DFT results

With phonons at Γ and the response to a field (r2SCAN+rVV10), we obtain for β-OPb (temperature: 300, carriers: electrons, doping: 19) an εs (AMSET input) of 74.8 and an effective polar optical phonon energy of 51 meV.

With phonons at Γ and the response to a field (r2SCAN+rVV10), we obtain for As3Ba2Ta (Pnma) (temperature: 300, carriers: electrons, doping: 19) an εs (AMSET input) of 14.7 and an effective polar optical phonon energy of 20 meV.

Calculations on orthorhombic GeS (Pnma) (temperature: 300, carriers: holes, doping: 19) with phonons at Γ and the response to a field (r2SCAN+rVV10) yield an εs (AMSET input) of 18.0 and an effective polar optical phonon energy of 36 meV.